Simulation summary

ωB97M-V//ωB97X-D3(BJ) run on gaseous SnMeEt, name: ethyl(methyl)tin finished: Sn(5p) character of the attached electron's orbital at the anion's equilibrium geometry = 95 %, r_rms of the extra electron's orbital in the relaxed anion = 2.3 Å